crystal & system & method & remark & result \\
\hline
otherwise clean silicon (001) surface with 2×1 periodicity and a single carbon atom immediately below the reaction site & reaction SiH3* → SiH2* + H* (decomposition of an adsorbed fragment; the group's H moves to a surface Si atom that is three or more bonds from its site, and its Si atom bonds to a surface Si atom that is two bonds from its site) at the two atoms of one dimer (Si-SiH3 and Si-H), surface supercell of 2.36 nm² & transition-state theory on rev-vdW-DF2//r2SCAN+rVV10 & r2SCAN+rVV10 missed its lab check on barriers; a state with two lone dangling bonds may have a lower, spin-polarized form; the path was followed in a higher electronic state & log10[k(400 °C)/s⁻¹] 5.8; log10[k(600 °C)/s⁻¹] 7.2; log10[k(800 °C)/s⁻¹] 8.1; log10[k(1000 °C)/s⁻¹] 8.7 \\
amorphous SiO$_{2}$ with 4.1 OH/nm² & reaction O-H* + O-WCl4* → (O)2WCl3* + HCl (later ligand exchange; following O-H* + WCl5 → O-WCl4* + HCl; the grafted W is bonded to one O and one OH of the surface), surface supercell of 1.45 nm² & transition-state theory on HSE06-D3(BJ)//r2SCAN+rVV10 with a ωB97M-V cluster correction & r2SCAN+rVV10 missed its lab check on barriers; a higher saddle may lie on the way; a lower path may exist; one patch of a glass that a learned potential made; the products lie above the transition state & log10[k(100 °C)/s⁻¹] 3.8; log10[k(200 °C)/s⁻¹] 5.7; log10[k(300 °C)/s⁻¹] 6.9; log10[k(400 °C)/s⁻¹] 7.7 \\
clean Si(001)-(2×1) & reaction Si3H8(g) → SiH(SiH3)2* + H* (dissociative adsorption) at neighbouring atoms of two dimers in one row (bare Ge and bare Ge), surface supercell of 2.36 nm² & transition-state theory on r2SCAN+rVV10 & this method missed its lab check on barriers; a state with two lone dangling bonds may have a lower, spin-polarized form & log k (base 10, s⁻¹) referenced to the adsorbed state, T = 800 °C 10.0; log k (base 10, s⁻¹) referenced to the adsorbed state, T = 1000 °C 10.4 \\
bare rutile TiO2(110) & reaction HfCl4 → HfCl3* + Cl* (dissociative adsorption), surface supercell of 1.15 nm² & transition-state theory on ωB97M-V//r2SCAN+rVV10 & r2SCAN+rVV10 missed its lab check on barriers; sensitive to the slab's thickness & log k (base 10, s⁻¹) referenced to the adsorbed state, T = 100 °C 8.6; log k (base 10, s⁻¹) referenced to the adsorbed state, T = 200 °C 9.7; log k (base 10, s⁻¹) referenced to the adsorbed state, T = 300 °C 10.4; log k (base 10, s⁻¹) referenced to the adsorbed state, T = 400 °C 10.9 \\